Pd4Pt [#166], +2% uniaxial strain along [0001] / PBEsol / volume per atom: 15 Å3/atom
Al2TaNbN4O2 [P1], -2.4% uniaxial strain along [100] / PBE / volume per atom: 16 Å3/atom
ordered Zr0.2Ti0.8N [#166] / GFN1-xTB (tight binding) / volume per atom: 9 Å3/atom
Ir11Ni [P-6m2], at 6 GPa / optB88-vdW / volume per atom: 14 Å3/atom
Al3NiAg [#156] / EAM (force field) / volume per atom: 17 Å3/atom
Ag2As2S3Te3 [#8], +0.5% biaxial strain in the (001) plane / PBE / volume per atom: 31 Å3/atom
NaCl-type hafnium monocarbide / PBEsol / volume per atom: 12 Å3/atom
Sn2In2Ag [#139] / PET-OMAD-S (machine-learned potential) / volume per atom: 24 Å3/atom
gallium antimonide (GaSb) [#166], at 2 GPa / r²SCAN / volume per atom: 23 Å3/atom
TaSbO5 [Cmmm] / PBE / volume per atom: 19 Å3/atom
ZrSi7C8 [#160] / SevenNet-l3i5 (machine-learned potential) / volume per atom: 11 Å3/atom
ordered InP0.5As0.5 [#156] / PBE / volume per atom: 28 Å3/atom
LaSc2S4I [P4/mmm], -2% uniaxial strain along [100] / PBEsol / volume per atom: 30 Å3/atom
Ta2ZrN3 [#164] / PBEsol / volume per atom: 11 Å3/atom
NbVN2 [#156], at 3 GPa / PBE / volume per atom: 12 Å3/atom
InAg [#156], +0.8% biaxial strain in the (0001) plane / MACE-MPA-0 (machine-learned potential) / volume per atom: 22 Å3/atom